DFT results

baddeleyite-type hafnium dioxide, Coᵢ defect, total magnetic moment 1 μB for q = 0 and 0 μB for q = -1 | HSE06 + one-dimensional multiphonon theory (remark: a lower electronic state was found; such values missed their lab check badly, and real capture can be far faster) | direct non-radiative multiphonon capture cross-section for electrons at 300 K, defect initially in charge state 0 2.9e-16 cm² | direct non-radiative multiphonon capture cross-section for electrons at 150 K, defect initially in charge state 0 3.4e-16 cm² | direct non-radiative multiphonon capture cross-section for electrons at 450 K, defect initially in charge state 0 2.6e-16 cm² | Cn (300 K, direct multiphonon capture, defect charge q = 0 before capture) 2.7e-09 cm³/s | activation energy of the electron capture cross-section near 300 K, charge state 0 -0.01 eV
beta-trisilicon tetranitride, Pt_Si defect, total magnetic moment 0 μB for q = 0 and 1 μB for q = -1 | HSE06 + one-dimensional multiphonon theory (remark: other routes probably dominate; depends on where the coupling is taken; such values missed their lab check badly, and real capture can be far faster) | σp(T = 300 K) for direct multiphonon capture of a hole at a defect of charge -1 1.6e-17 cm² | σp(T = 150 K) for direct multiphonon capture of a hole at a defect of charge -1 1.7e-17 cm² | σp(T = 450 K) for direct multiphonon capture of a hole at a defect of charge -1 2.3e-17 cm² | hole trapping coefficient at 300 K via direct multiphonon emission, trap charge state -1 prior to capture 1.9e-10 cm³/s | activation energy of the hole capture cross section near 300 K for charge state -1 0.01 eV
4H-carborundum, Auᵢ defect, N↑ − N↓ equivalent to 0 μB at q = +1 and 1 μB at q = 0, higher-lying local minimum at q = +1 | r2SCAN + one-dimensional multiphonon theory with HSE06 coupling (remark: one charge is never the lowest (negative U); depends on where the coupling is taken; such values missed their lab check badly, and real capture can be far faster) | σp(T = 300 K) for direct multiphonon capture of a hole at a defect of charge 0 9.1e-19 cm²